{"formula": "Mg-In-Ga compound Mg₅In₄Ga", "sg": "P4/mmm", "case": "neutral vacant magnesium site (site 3 of 3), 40-atom cell", "xc": "r²SCAN", "mean outward shift of the defect site's first shell of neighbours [Å]": -0.108, "largest shift of a host atom [Å]": 0.317}
{"formula": "Cd6S5Se", "sg": "R3", "case": "neutral S vacancy (site 3 of 3), 24-atom cell", "xc": "HSE06", "mean outward shift of the defect site's first shell of neighbours [Å]": -0.335, "largest shift of a host atom [Å]": 0.386}
{"formula": "Ca-Ni-In compound Ca₃Ni₈In", "sg": "R3m", "case": "neutral vacant nickel site (site 1 of 4), 36-atom cell", "xc": "r²SCAN", "mean outward shift of the defect site's first shell of neighbours [Å]": 0.069, "largest shift of a host atom [Å]": 0.227}
{"formula": "Nb₂WMoSi₈ (niobium tungsten molybdenum silicide)", "sg": "Cmm2", "case": "neutral vacant niobium site (site 1 of 2), 36-atom cell", "xc": "r²SCAN", "mean outward shift of the defect site's first shell of neighbours [Å]": -0.051, "largest shift of a host atom [Å]": 0.090}
{"formula": "Sr₃Ca₃As₄P₂", "sg": "P6̄2m", "case": "neutral arsenic antisite on the phosphorus site, 36-atom cell", "xc": "r²SCAN", "mean outward shift of the defect site's first shell of neighbours [Å]": 0.055, "largest shift of a host atom [Å]": 0.055}
{"formula": "AgTlVF6", "sg": "F-43m", "case": "neutral Tl vacancy, 36-atom cell", "xc": "r²SCAN", "mean outward shift of the defect site's first shell of neighbours [Å]": 0.100, "largest shift of a host atom [Å]": 0.138}
{"formula": "Cu₂SiSe₄", "sg": "I4̄2m", "case": "neutral copper antisite on the silicon site, 35-atom cell", "xc": "r²SCAN", "mean outward shift of the defect site's first shell of neighbours [Å]": 0.030, "largest shift of a host atom [Å]": 0.080}
{"formula": "In₃Al₂P₃As₂", "sg": "Imm2", "case": "neutral indium antisite on the arsenic site (next to 4 In), 30-atom cell", "xc": "r²SCAN", "mean outward shift of the defect site's first shell of neighbours [Å]": 0.119, "largest shift of a host atom [Å]": 0.192}
{"formula": "stillwellite-type SrBPO₅", "case": "neutral vacant oxygen site (next to 2 B), 24-atom cell", "xc": "HSE06", "mean outward shift of the defect site's first shell of neighbours [Å]": -0.228, "largest shift of a host atom [Å]": 0.338}
{"formula": "W₃MoSSe₇", "sg": "Cm", "case": "neutral molybdenum antisite on the tungsten site (next to 6 Se), 24-atom cell", "xc": "r²SCAN+D3(BJ)", "mean outward shift of the defect site's first shell of neighbours [Å]": -0.001, "largest shift of a host atom [Å]": 0.007}
{"formula": "CdInGaO4", "sg": "Cm", "case": "neutral Cd vacancy, 28-atom cell", "xc": "r²SCAN", "mean outward shift of the defect site's first shell of neighbours [Å]": 0.044, "largest shift of a host atom [Å]": 0.329}
{"formula": "Hf₃ZrS₅Te₃", "sg": "Pm", "case": "neutral vacant tellurium site (next to 1 Hf and 2 Zr), 24-atom cell", "xc": "r²SCAN+D3(BJ)", "mean outward shift of the defect site's first shell of neighbours [Å]": 0.029, "largest shift of a host atom [Å]": 0.107}
{"formula": "CdZn₅S₆ (cadmium zinc sulfide)", "sg": "Cm", "case": "neutral zinc antisite on the cadmium site, 48-atom cell", "xc": "HSE06", "mean outward shift of the defect site's first shell of neighbours [Å]": -0.150, "largest shift of a host atom [Å]": 0.166}
{"formula": "Hf₃Se₄Te₂", "sg": "P3m1", "case": "neutral vacant tellurium site (site 2 of 2), 36-atom cell", "xc": "r²SCAN+D3(BJ)", "mean outward shift of the defect site's first shell of neighbours [Å]": -0.019, "largest shift of a host atom [Å]": 0.050}
{"formula": "TiPt4Se8Te2", "sg": "P3m1", "case": "neutral Pt vacancy (site 1 of 4), 45-atom cell", "xc": "rVV10", "mean outward shift of the defect site's first shell of neighbours [Å]": -0.004, "largest shift of a host atom [Å]": 0.175}
{"formula": "Ba₃PtO₄ (barium platinum oxide)", "sg": "I4/mmm", "case": "neutral vacant barium site (4-fold site), 32-atom cell", "xc": "r²SCAN", "mean outward shift of the defect site's first shell of neighbours [Å]": 0.033, "largest shift of a host atom [Å]": 0.249}